Calculated properties

Q: What does r²SCAN+rVV10 with HSE06 band edges give for NbGa3 (101) (I4/mmm)/AgGaTe2 (110) (I-42d) (remark: this method failed a lab check: a barrier's change between two metals on one substrate)?
A: The Schottky barrier height for electrons is 0.416 eV and the Schottky barrier height for holes is 0.642 eV.

Q: What does r²SCAN+rVV10 with HSE06 band edges give for LaSe (100) (Fm-3m)/TiPtSn (100) (F-43m) (remark: this method failed a lab check: a barrier's change between two metals on one substrate)?
A: The Schottky barrier height for electrons is 0.643 eV and the Schottky barrier height for holes is 0.562 eV.